Calculated properties

* Sr3Ni4 (R-3m): r²SCAN+rVV10 theoretical density 4.87 g/cc, signed distance to the hull of all other phases (positive above) 50 meV/atom, cohesive energy per atom 3.61 eV per atom, DOS at the Fermi level 0.55 per eV per atom
* monoclinic tantalum trisulphide (P2₁/m): r²SCAN+rVV10 theoretical density 6.14 g/cc, signed distance to the hull of all other phases (positive above) -58 meV/atom, cohesive energy per atom 5.36 eV per atom, DOS at the Fermi level 0.10 per eV per atom [measured: density = 6.2 g/cm³ (monoclinic, X-ray diffraction)]
* orthorhombic WBa₂O₅ (Pnma): r2SCAN theoretical density 7.28 g/cc, signed distance to the hull of all other phases (positive above) -23 meV/atom, cohesive energy per atom 6.23 eV per atom
* tetragonal TiPb₂O₄ (P4₂/mbc): r2SCAN theoretical density 7.68 g/cc, signed distance to the hull of all other phases (positive above) 20 meV/atom, cohesive energy per atom 5.25 eV per atom
* monoclinic tungsten(IV) telluride (WTe₂) (C2/m): r²SCAN+rVV10 theoretical density 9.21 g/cc, signed distance to the hull of all other phases (positive above) -70 meV/atom, cohesive energy per atom 4.58 eV per atom, DOS at the Fermi level 0.15 per eV per atom [measured: WTe2 (Pmn21): density = 9.43 g/cm³]
* NiGe2 (Cmce): r2SCAN theoretical density 7.65 g/cc, signed distance to the hull of all other phases (positive above) 85 meV/atom, cohesive energy per atom 4.21 eV per atom, DOS at the Fermi level 0.37 per eV per atom
* hexagonal GeSi₃C₄ (P6₃mc): r²SCAN+rVV10 theoretical density 3.99 g/cc, signed distance to the hull of all other phases (positive above) 88 meV/atom, cohesive energy per atom 6.32 eV per atom
* RbHf7Nb2N10 (R-3m): r2SCAN theoretical density 11.33 g/cc, signed distance to the hull of all other phases (positive above) 48 meV/atom, cohesive energy per atom 6.95 eV per atom, DOS at the Fermi level 0.24 per eV per atom
* triclinic W₄Bi₁₁YTe₄O₄₂ (P1): r²SCAN+U theoretical density 8.67 g/cc
* tetragonal Y₄Sb₃O (I4̄2d): r2SCAN theoretical density 5.78 g/cc, signed distance to the hull of all other phases (positive above) 154 meV/atom, cohesive energy per atom 5.08 eV per atom, DOS at the Fermi level 0.38 per eV per atom
* CaDyRu2Si2 (P4/nmm): r2SCAN theoretical density 6.55 g/cc, signed distance to the hull of all other phases (positive above) 14 meV/atom, DOS at the Fermi level 0.60 per eV per atom
* monoclinic Ga₁₅CdAs₁₅Po (Cm): r²SCANh theoretical density 5.52 g/cc, signed distance to the hull of all other phases (positive above) 57 meV/atom